Simulation summary

Compound & Space group & Case & Theory & Remark & Result & expt. \\
\hline
Hf₂TaSn & #63 & - & DFT-PBEsol & - & density of states within about 0.2 eV of the Fermi level 0.741 states/eV per atom; shear modulus (Hill average) 54.09 GPa; Young's modulus (Hill average) 143.8 GPa; Poisson's ratio (Hill average) 0.330; longitudinal speed of sound in a polycrystal 3.948 km/s; transverse speed of sound in a polycrystal 1.990 km/s & - \\
palladium diantimonide & #58 & uniaxially strained by +1.2% along [010] & DFT-HSE06 & without LO-TO splitting & top optical phonon 205 cm-1 & - \\
SbScS₂Te & #8 & - & rVV10 & - & hole mass (harmonic mean over directions) 0.385 m_e; highest zone-centre vibration of the computed cell 298.9 cm⁻¹ & - \\
YNbN2 & P63/mmc & +4.5% biaxial strain in the (0001) plane & PET-OMAD-S (machine-learned potential) & - & volume 13 Å³/atom & - \\
Pb3GeTe8 & P422 & - & DFT-PBEsol & - & density of states within about 0.4 eV of the Fermi level 0.235 states/eV per atom; highest zone-centre vibration of the computed cell 160.4 cm⁻¹ & - \\
BaCoPtP₂ & #119 & - & DFT-HSE06 & - & bulk modulus 71 GPa & - \\
BeZn₂SSe₂ & #44 & - & PBE0 & - & calculated smallest direct gap 3.867 eV & - \\
Mo₂SnS₆ & #164 & - & rVV10 & - & energy of formation -0.6 eV/atom & - \\
InGa₃AlP₅ & #44 & - & DFT-r2SCAN & - & hole mass (harmonic mean over directions) 0.265 m_e & - \\
CaZnSi & #129 & - & AM05 & doubtful: it includes the strain energy of another functional's geometry & energy of formation -0.4 eV/atom & - \\
ordered Hf₀.₇₅Zr₀.₂₅S₂ & #6 & - & r2SCAN+D3(BJ) & - & energy of formation -1.9 eV/atom & - \\
BeZn₂S₂Se & #119 & - & PET-OMAD-S+D3(BJ) (machine-learned potential) & - & energy of formation -0.8 eV/atom & - \\
K4BeBi2 & R-3m & - & r2SCAN+SOC & - & volume 42 Å³/atom & - \\
α-bismuth ferrite & - & -3% (0001) biaxial strain, out-of-plane dimension fixed & DFT-r2SCAN & - & largest spin moment on one atom 3.839 μB; energy relative to the unstrained cell 26.87 meV/atom; mean in-plane stress, positive in tension -12.50 GPa & unstrained BiFeO3 (R3c): ordered moment 3.8 μB (for Fe, approximate) \\
InGaS2 & Cm & - & PET-OMAD-S+D3(BJ) (machine-learned potential) & doubtful: it relaxed to a cell whose proportions differ from the given one's by over 8% & energy of formation -0.7 eV/atom & - \\
CsAgTe & P-6m2 & - & DFT-r2SCAN & - & energy of formation -0.8 eV/atom & - \\
Li₂BaAsP & #107 & - & PET-MAD-S 1.6 (machine-learned potential) & - & volume 21 Å³/atom & - \\
RuAgZn2 & P4/mmm & - & DFT-r2SCAN & - & phonon-limited resistivity at 300 K 6 μΩ cm & - \\
strontium diazenide & #15 & - & DFT-HSE06 & - & density of states within about 0.2 eV of the Fermi level 0.384 states/eV per atom & - \\
TaSiAs & #129 & - & DFT (LDA) & - & density of states within about 0.2 eV of the Fermi level 0.229 states/eV per atom & - \\
Ta₂NbPt & #225 & - & DFT (LDA) & without LO-TO splitting & top optical phonon 232 cm-1 & - \\
YTiSi & #129 & - & BEEF-vdW & - & density of states within about 0.2 eV of the Fermi level 1.087 states/eV per atom & - \\
K3Ag3As2 & R-3m & - & DD-r2SCANH+SOC & - & calculated smallest direct gap 1.961 eV & - \\
Mo₃STe₅ & #156 & - & r2SCAN+rVV10 & - & energy of formation -0.2 eV/atom & - \\
Al₄S₄TeSe & #8 & (100) in-plane biaxial strain of -3% & r2SCAN+D3(BJ) & - & longest distance from S to its first shell of neighbours 2.378 Å; strain normal to the (100) plane 3.106 % & - \\
AgSc4AlSe8 & P-42m & - & DFT-PBEsol & - & mean electronic relative permittivity 6.749; long-wavelength refractive index (mean over directions) 2.598 & - \\
Mn₅SbTe₂ & #139 & - & rVV10+SOC & - & net moment 1.3 μB/atom & - \\
CaMgAsH & #129 & - & rMGGAC & doubtful & mean electron mass 0.47 m_e & - \\
CsNaO2Cl & Cm & - & SevenNet-0 (machine-learned potential) & doubtful: it relaxed to a cell whose proportions differ from the given one's by over 8%; without LO-TO splitting & top optical phonon 1154 cm-1 & - \\
Pt₃Se₄TeS & #8 & - & optB88-vdW & - & volume 22 Å³/atom & - \\
CsRbSbF₅ & #38 & (100) in-plane biaxial strain of +1.6% & DFT-r2SCAN & - & longest distance from Rb to its first shell of neighbours 3.443 Å; strain normal to the (100) plane -1.341 % & - \\
KTlGe & #187 & - & MACE-MPA-0 (machine-learned potential) & without LO-TO splitting & top optical phonon 137 cm-1 & - \\